Compound  Space group  Case  Method  Remark  Relaxation volume [Å3]
Zr (zirconium)  P6$_3$/mmc  vacancy-trapped nitrogen, nearest neighbors of N: 5 Zr  r²SCAN  rough, from a coarse k-mesh  -3.9